Calculated properties

We ran DFT (PBE) on hexagonal titanium(III) nitride (P63/mmc) (remark: doubtful) and found that its mean Fermi velocity is 3.673 10⁵ m/s.
When dhcp palladium ((0001) biaxial strain, ε = +3%) is calculated with r2SCAN meta-GGA (remark: doubtful), the mean Fermi velocity is 2.123 10⁵ m/s.
We ran DFT (PBEsol) on tetragonal NbTiN2 (P4/mmm) (remark: doubtful) and found that its mean Fermi velocity is 7.675 10⁵ m/s.
We ran DFT (PBE) on cubic Al3Ir (Pm-3m) (remark: doubtful) and found that its mean Fermi velocity is 9.363 10⁵ m/s.
When Sb (Pm-3m) is calculated with LDA+SOC, the mean Fermi velocity is 15.47 10⁵ m/s.
When cubic RuTi (Pm-3m) (cell parameters taken from ZrRu) is calculated with DFT (PBEsol) (remark: doubtful), the mean Fermi velocity is 5.202 10⁵ m/s.
When hexagonal CuNi (P-6m2) (cell parameters taken from NiPt) is calculated with DFT (PBEsol), the mean Fermi velocity is 2.616 10⁵ m/s, the largest spin moment on one atom is 0.178 μB, the Drude plasma energy (mean over directions) is 4.516 eV, the Drude plasma energy (in the basal plane) is 4.881 eV, the resistivity times mean free path, ρλ (mean over directions) is 8.760 10⁻¹⁶ Ω m² and the resistivity times mean free path, ρλ (in the basal plane) is 7.372 10⁻¹⁶ Ω m².
We ran DFT (PBEsol) on AuCu3-type Pb3La (remark: doubtful) and found that its mean Fermi velocity is 5.247 10⁵ m/s.